Computed values

compound	case	functional	widest angle at germanium between two Ge–I bonds [degrees]
gaseous GeClI3⁻	doublet, anion of: chlorotriiodogermane	ωB97X-D3(BJ)	117